Mg3BN3 (space group P63/m) by DFT-PBEsol => mean electron effective mass 0.31 m_e
Sr2ZnO3 (space group #71) by DFT-r2SCAN (remark: doubtful) => mean electron effective mass 0.41 m_e
NaGeSb (space group #186) by DFT-HSE06 => mean electron effective mass 0.23 m_e
Y2Ga2AlN5 (space group #166) by DFT-r2SCAN => mean electron effective mass 0.37 m_e
K2MgSnTe4 (space group #121) by WC => mean electron effective mass 0.38 m_e
SnGeSi4 (space group P3m1) by LAK => mean electron effective mass 0.30 m_e
CuAgCdSiS2Te2 (space group #5) by DFT-r2SCAN => mean electron effective mass 0.16 m_e
Ga2AlP2As (space group #156) by MS0 => mean electron effective mass 0.38 m_e
SnGe2STe2 (space group #156) by r2SCAN-L => mean electron effective mass 0.24 m_e
Cs2Li4Br5Cl (space group #121) by DFT-r2SCAN => mean electron effective mass 0.38 m_e
Ba4SnGe3O12 (space group #1) by DFT-PBEsol => mean electron effective mass 0.52 m_e
Na2SnF6 (space group #162) by DFT-PBEsol => mean electron effective mass 0.66 m_e
GaAlN2 (space group #156), at a pressure of 9 GPa by DFT-PBEsol => mean electron effective mass 0.25 m_e
LiTiRhSi (space group #216) by DFT (LDA) => mean electron effective mass 0.69 m_e
LiC2N3 (space group #63) by SOGGA => mean electron effective mass 1.10 m_e
SrCO3 (space group R3m) by r2SCAN+D3(BJ)-ATM => mean electron effective mass 0.88 m_e
NaCa2SbO (space group P4/mmm) by mBEEF => mean electron effective mass 0.22 m_e
LiFeSn2O6 (space group #146) by DFT-r2SCAN (remark: not the ground state; doubtful) => mean electron effective mass 4.05 m_e
SnSc4Se7 (space group P-3m1) by DFT (LDA) => mean electron effective mass 0.87 m_e
NaIrSe2 (space group #166) by DFT-r2SCAN => mean electron effective mass 0.31 m_e
Pb2Sn2MgTe5 (space group #160) by DFT-HSE06 => mean electron effective mass 0.14 m_e
MgPb2Se3 (space group #164), (0001)-plane biaxial strain: +2.4% by DFT-r2SCAN => mean electron effective mass 0.17 m_e
HfGeO4 (space group #141) by r2SCAN+D3(BJ) => mean electron effective mass 0.47 m_e
Ca2PbSe3 (space group #164) by OFR2 => mean electron effective mass 0.26 m_e
Sr3SSe2 (space group P-3m1) by mTASK => mean electron effective mass 0.41 m_e
Cd3MgSTe3 (space group P3m1) by DFT (LDA) => mean electron effective mass 0.11 m_e
NaLi2AsBr6 (space group #148) by DFT-PBEsol => mean electron effective mass 0.79 m_e
Cu3Al2GaS6 (space group #12) by LDA+U (remark: doubtful) => mean electron effective mass 0.37 m_e
AuAlS2 (space group C2/c) by DFT-r2SCAN => mean electron effective mass 0.28 m_e
CsKPH (space group #156) by BEEF-vdW => mean electron effective mass 0.30 m_e
Ca2SnTe3 (space group #71) by DFT-r2SCAN => mean electron effective mass 0.13 m_e
NaInW2O8 (space group #164) by optB88-vdW (remark: doubtful) => mean electron effective mass 1.10 m_e